First-principles data

Crystal; Space group; Theory; Calculated lowest direct band-gap energy E_dir [eV]; Hole effective mass mh* harmonically averaged over directions [m_0]
C2H4O2SSe; Pc; HSE06+D3; 4.644; 1.675